Computed values

r2SCAN+rVV10 run on Cd3Cs2Te4 (011) in Ibam finished: E_surf = 0.35 J/m²
r2SCAN+rVV10 run on Al2CuLiTe4 (100) in I-4 finished: E_surf = 0.59 J/m²
r²SCAN run on X2-Sc2SiO5 (11-1) in C2/c finished: E_surf = 1.20 J/m²
r²SCAN run on SnNi4Y (201) in Cmmm, ISPIN = 1 finished: E_surf = 1.69 J/m²
r²SCAN run on InCu5Si2Se8 (1-10) in P1 finished: E_surf = 0.27 J/m²
r²SCAN run on RhPdP in Pnma, (100) surface finished: E_surf = 1.51 J/m²
r²SCAN run on Sc2Zr2Tl2C3 in P-3m1, (0001) surface finished: E_surf = 0.95 J/m²
LDA run on Zn2Co2B (100) in C2/m finished: E_surf = 1.05 J/m²
r²SCAN run on Ta2Zr2C3 (001) in C2/m finished: E_surf = 2.46 J/m²
r²SCAN run on Rh2W3SiC (311) in Fd-3m finished: E_surf = 2.61 J/m²
r²SCAN run on Cd3Na14Sb4O20 (1-10) in P1 finished: E_surf = 0.70 J/m²
r²SCAN run on orthorhombic Mn2B in Fddd, (001) surface finished: E_surf = 2.78 J/m²
r2SCAN+rVV10 run on InBa4N2 (10-1) in C2/m (remark: perhaps lowered by a distortion) finished: E_surf = 0.35 J/m²
r2SCAN+rVV10 run on OsPtP8F24 (11-23) in R3m finished: E_surf = 0.11 J/m²
r²SCAN run on YNaRb2H6 (111) in Fm-3m finished: E_surf = 0.34 J/m²
r2SCAN+rVV10 run on PaOBr3 (201) in C2/m finished: E_surf = 0.13 J/m²
r²SCAN run on Ge2TeS (10-11) in P63mc finished: E_surf = 0.21 J/m²
r²SCAN run on InTa36Si17C18 (100) in Cm finished: E_surf = 1.91 J/m²
r2SCAN+U run on HfPb2O4 (11-20) in R-3m (remark: perhaps lowered by a distortion) finished: E_surf = 0.13 J/m²
r²SCAN run on Ba3Si6O12N2 (021) in Cm finished: E_surf = 0.86 J/m²
r²SCAN run on NbHfBC (101) in Cmcm finished: E_surf = 2.35 J/m²
r2SCAN+rVV10 run on Sn2GeO6 (10-10) in P321 finished: E_surf = 1.80 J/m²
r²SCAN run on Y2PdSn6 in Cmmm, (041) surface finished: E_surf = 0.84 J/m²
r²SCAN run on Mg5Zn2O7 in C2/m, (311) surface finished: E_surf = 1.01 J/m²